Computed values

When the reaction H2* → 2 H* on Al-terminated γ-TiAl(110) precovered with 10.2 CH3 per nm² (in-plane cell area 1.37 nm²) is calculated with RPBE//rev-vdW-DF2 (remark: not checked against measurements; the surface itself rearranges; the layer rearranges into a lower form than its reference; the layer has a lower arrangement that the search missed; may include a further rebuilding of the surface), the Δ_rE for separately adsorbed species is -1.16 eV.
When the decomposition of adsorbed Ti(cyclo[CCHCHCHCHCH]) to an adsorbed titanium atom and adsorbed cyclo[CCHCHCHCHCH] on the Ti5Si3(0001) surface terminated by both silicon and titanium is calculated with r2SCAN+rVV10//rev-vdW-DF2 (remark: this method puts whole depositions too far uphill; run without spin, with rev-vdW-DF2's change with spin added; the program warned about an electronic state), the Δ_rE for separately adsorbed species is 0.39 eV.
When the dissociation step *Al(C2H5)F → *AlF + *C2H5 on the (110) facet of RuAl terminated by both Al and Ru is calculated with optB88-vdW//rev-vdW-DF2 (remark: this method puts whole depositions too far uphill), the Δ_rE for separately adsorbed species is -0.24 eV.
When Me-amd* + H2O* → HMe-amd* + OH* on the Co(0001) surface (HMe-amd: N,N'-dimethylacetamidine, Me-amd: N,N'-dimethylacetamidinate) is calculated with optB88-vdW//rev-vdW-DF2 (remark: not checked against measurements), the Δ_rE for separately adsorbed species is -0.23 eV.
We ran RPBE//r2SCAN+rVV10 on the reaction N-H* + TiI4 → N-TiI3* + HI (first ligand exchange) on TiN(111), with a full layer of NH in the places of the next N (A = 0.93 nm² per surface cell) (remark: not checked against measurements) and found that its reaction energy ΔE, separated reactants → separated products is 0.88 eV and its reaction energy for the lowest-energy site found, between separated reactants and separated products is 0.19 eV.
We ran RPBE//rev-vdW-DF2 on the decomposition of surface-bound CH3OH to surface-bound CH2OH and H on Ru(0001) with 5.9 coadsorbed O atoms per nm² (in-plane cell area 1.02 nm²) (remark: not checked against measurements) and found that its Δ_rE for separately adsorbed species is 0.72 eV.
When the transfer of one chlorine atom from SiH3Cl* to the surface, leaving SiH3*, on CoSi(100) (Co/Si-terminated, 4.3 preadsorbed PF3/nm²) (in-plane cell area 1.17 nm²) is calculated with RPBE//rev-vdW-DF2 (remark: not checked against measurements; it may split as it lands), the Δ_rE for separately adsorbed species is 0.06 eV.
When the reaction CH3* → CH2* + H* on Si-terminated PtSi(011) (axes b < a < c) precovered with 15.8 Si per nm² (1.58 nm² cell) is calculated with rev-vdW-DF2 (remark: not checked against measurements; the surface itself rearranges; the layer rearranges into a lower form than its reference; an adsorbed state may be short-lived; the search may have missed a lower arrangement of the layer), the Δ_rE for separately adsorbed species is 0.18 eV.
When the etch step *TiBr3 + HBr(g) → *TiBr3-Br + H (on 1 O), where Br is shared with Ti (HBr splitting its H-Br bond; once the site has reacted with 3 HBr) on clean anatase TiO2(001) (surface area of 1.28 nm² per cell) is calculated with rev-vdW-DF2//r2SCAN+rVV10 (remark: not checked against measurements; other bonds change too; the product isn't quite the equation's; the surface is metastable, as it has a lower form), the reaction energy ΔE_r from the isolated reactants to the product is -0.75 eV.
When decomposition of CoCl2* to CoCl* + Cl* on Al/Co-terminated CoAl(110) preloaded with 6.6 Cl/nm² (in-plane cell area 0.91 nm²) is calculated with optB88-vdW//rev-vdW-DF2 (remark: this method puts whole depositions too far uphill), the Δ_rE for separately adsorbed species is 0.21 eV.
We ran RPBE//rev-vdW-DF2 on the reaction SiH2I2* → SiH2I* + I* on Si-terminated NiSi2(111) precovered with 15.6 Ni per nm² (1.15 nm² cell) (remark: not checked against measurements; an adsorbed state may be short-lived; it may split as it lands) and found that its Δ_rE for separately adsorbed species is -0.79 eV.
When the reaction O-H* + Hf(NEtMe)4 → O-Hf(NEtMe)3* + HNEtMe (first ligand exchange) on chlorinated α-Al2O3(0001) with terminal Cl at 5.1 nm⁻² and bridging OH at 5.1 nm⁻² (A = 1.37 nm² per surface cell) is calculated with r2SCAN+rVV10 (remark: not checked against measurements; other bonds change too), the reaction energy ΔE, separated reactants → separated products is 0.24 eV, the reaction energy to the adsorbed product state, referenced to the separated reactants, before desorption is -0.43 eV and the product desorption energy is 0.67 eV.
When the reaction SiH3N(CH3)2* → N(CH3)2* + SiH3* on Si-terminated TaSi2(10-12) precovered with 11.8 Si per nm² (1.53 nm² cell) is calculated with optB88-vdW//rev-vdW-DF2 (remark: not checked against measurements), the Δ_rE for separately adsorbed species is -0.66 eV.
When the decomposition of AlH(CH3)2* to Al(CH3)2* + H* on the Al/Rh termination of RhAl(110) in the presence of preadsorbed aluminum (15.8 atoms/nm²) (in-plane cell area 1.01 nm²) is calculated with RPBE//rev-vdW-DF2 (remark: this method puts whole depositions too far uphill; the surface itself rearranges), the Δ_rE for separately adsorbed species is 0.20 eV.
When the etch step *SnBr2 + HBr(g) → *SnBr2-Br + H (on 1 O) (HBr splitting its H-Br bond; once the site has reacted with 2 HBr) on clean (110) face of SnO2 in the tetragonal rutile structure (simulation cell of 1.29 nm²) is calculated with RPBE//r2SCAN+rVV10 (remark: not checked against measurements; a surface atom is also pulled from its site; other bonds change too; sensitive to the slab's thickness; the product isn't quite the equation's), the energy of the product state with respect to the non-interacting reactants is -2.25 eV.
We ran r2SCAN+rVV10//rev-vdW-DF2 on the reaction CH3OH* → CH3O* + H* on Mo(321) precovered with 7.2 Cl per nm² (1.11 nm² cell) (remark: not checked against measurements) and found that its Δ_rE for separately adsorbed species is -1.33 eV.